Computed values

At the HSE06 on r2SCAN geometries level, Ga2O3 in C2/m (β-gallia-type structure, axes b < c < a, β = 104°, in compression along [001], other stresses relaxed) (remark: not checked against measurements; in r2SCAN an instability sets in before the peak) shows an ideal compressive strength (estimated at r2SCAN's peak strain) of 94.5 GPa. At the HSE06 on r2SCAN geometries level, GaSb in F$\bar{4}$3m (under [110] uniaxial compressive stress) (remark: not checked against measurements; a rough estimate, from a coarse k-mesh) shows an ideal compressive strength (estimated at r2SCAN's peak strain) of 16.4 GPa. According to HSE06 on r2SCAN geometries, InAs in F-43m (in compression along [110], other stresses relaxed) (remark: not checked against measurements; a rough estimate, from a coarse k-mesh; in r2SCAN an instability sets in before the peak) has an ideal compressive strength (estimated at r2SCAN's peak strain) of 18.9 GPa. At the PBEsol level, AlAs in F$\bar{4}$3m (under [100] uniaxial compressive stress) (remark: not checked against measurements) shows an ideal compressive strength (first peak of the true stress) of 6.98 GPa and an engineering compressive strain at the peak stress of 20 %. At the HSE06 on r2SCAN geometries level, SiC in F$\bar{4}$3m (under [110] uniaxial compressive stress) (remark: not checked against measurements; in r2SCAN an instability sets in before the peak) shows an ideal compressive strength (estimated at r2SCAN's peak strain) of 147.0 GPa.